Simulation summary

GeTe₂ (space group I-42d, #122); DFT-PBEsol; crystal density: 5.778 g/cm³; mean nearest-neighbor separation: 2.611 Å; a: 5.803 Å; c: 11.19 Å; average nearest-neighbor distance around Te (CN = 2): 2.611 Å
Ti5VAg8 (space group Cmmm); DFT-r2SCAN (remark: not the ground state; doubtful); crystal density: 8.108 g/cm³; mean nearest-neighbor separation: 2.788 Å; a: 4.666 Å; lattice constant b: 21.66 Å; c: 4.673 Å; average nearest-neighbor distance around Ti (CN = 14): 2.992 Å
Sr₄SiGeO₈ (space group Cmmm, #65); DFT-HSE06; crystal density: 5.512 g/cm³; mean nearest-neighbor separation: 2.037 Å; a: 5.326 Å; lattice constant b: 12.30 Å; c: 5.326 Å; average nearest-neighbor distance around Si (CN = 6): 1.824 Å
YLaSi₂ (space group Amm2, #38); DFT-r2SCAN; crystal density: 4.924 g/cm³; mean nearest-neighbor separation: 2.769 Å; a: 6.499 Å; lattice constant b: 4.469 Å; c: 13.19 Å; average nearest-neighbor distance around La (CN = 6): 3.106 Å
Cr6PdRh (space group Pm-3); DFT-r2SCAN; crystal density: 8.828 g/cm³; mean nearest-neighbor separation: 2.246 Å; average nearest-neighbor distance around Rh (CN = 12): 2.541 Å; average nearest-neighbor distance around Pd (CN = 12): 2.617 Å
Sc₇ZrMg₆ (space group Amm2, #38); DFT-r2SCAN; crystal density: 2.767 g/cm³; mean nearest-neighbor separation: 3.170 Å; a: 4.580 Å; lattice constant b: 4.580 Å; c: 31.57 Å; average nearest-neighbor distance around Zr (CN = 12): 3.204 Å
WNb₅Ta₄ (space group Amm2, #38); DFT-r2SCAN; crystal density: 12.82 g/cm³; mean nearest-neighbor separation: 2.830 Å; a: 4.650 Å; lattice constant b: 4.650 Å; c: 16.45 Å; average nearest-neighbor distance around W (CN = 8): 2.824 Å
Ta5WAu2 (space group P-4m2); DFT-r2SCAN; crystal density: 17.70 g/cm³; mean nearest-neighbor separation: 2.662 Å; a: 5.187 Å; c: 5.168 Å; average nearest-neighbor distance around W (CN = 14): 3.007 Å; average nearest-neighbor distance around Ta (CN = 14): 3.012 Å
Ga₄Se₃STe₂ (space group Cm, #8); DFT-r2SCAN; crystal density: 4.712 g/cm³; mean nearest-neighbor separation: 2.414 Å; a: 12.75 Å; lattice constant b: 7.282 Å; c: 7.292 Å; angle between the a and c axes of the conventional cell: 123.3 °
MoWTi4Al6 (space group Cm); DFT-r2SCAN; crystal density: 5.607 g/cm³; mean nearest-neighbor separation: 2.745 Å; a: 7.484 Å; lattice constant b: 8.067 Å; c: 6.487 Å; angle between the a and c axes of the conventional cell: 106.8 °
Ba3CaSn2Sb4 (space group C2); DFT-PBEsol; crystal density: 5.875 g/cm³; mean nearest-neighbor separation: 3.209 Å; a: 8.630 Å; lattice constant b: 9.829 Å; c: 8.597 Å; angle between the a and c axes of the conventional cell: 114.2 °
Nb2Ir2GaSb (space group I-42d); DFT-HSE06; crystal density: 11.26 g/cm³; mean nearest-neighbor separation: 2.601 Å; a: 6.082 Å; c: 12.15 Å; average nearest-neighbor distance around Sb (CN = 4): 2.643 Å
Pt₃PdFe (space group Cm, #8); DFT-r2SCAN; crystal density: 16.83 g/cm³; mean nearest-neighbor separation: 2.723 Å; a: 8.675 Å; lattice constant b: 3.910 Å; c: 6.133 Å; angle between the a and c axes of the conventional cell: 134.8 °
Cs8S2TeSe (space group C2/m); DFT-r2SCAN; crystal density: 3.684 g/cm³; mean nearest-neighbor separation: 3.578 Å; a: 19.81 Å; lattice constant b: 5.957 Å; c: 10.34 Å; angle between the a and c axes of the conventional cell: 99.84 °
La₄Ac₂O₈IBr (space group I4/mmm, #139); DFT-HSE06; crystal density: 6.527 g/cm³; mean nearest-neighbor separation: 2.528 Å; a: 5.890 Å; c: 19.72 Å; average nearest-neighbor distance around I (CN = 20): 3.935 Å; average nearest-neighbor distance around Br (CN = 20): 3.935 Å
VMoB2 (space group Pmc21); DFT-r2SCAN; crystal density: 7.229 g/cm³; mean nearest-neighbor separation: 2.042 Å; a: 3.034 Å; lattice constant b: 4.418 Å; c: 5.775 Å; average nearest-neighbor distance around V (CN = 7): 2.290 Å